Task: estimate the PBEsol result for LiAgSb2O4 (space group Pm).
Answer: average distance from Li to its 4 nearest neighbors 2.075 angstrom and average distance from Ag to its 4 nearest neighbors 2.415 angstrom

Q: What does HSE06 give for Na4LiRuO4 (space group C2)?
A: The average distance from Li to its 4 nearest neighbors is 2.153 angstrom and the average distance from Na to its 4 nearest neighbors is 2.300 angstrom.

Task: estimate the HSE06 result for LiAgCuPS4 (space group Aem2).
Answer: average distance from Li to its 4 nearest neighbors 2.531 angstrom

Task: estimate the PBEsol result for Li2HgSnS3Te (space group Cm).
Answer: average distance from Li to its 4 nearest neighbors 2.483 angstrom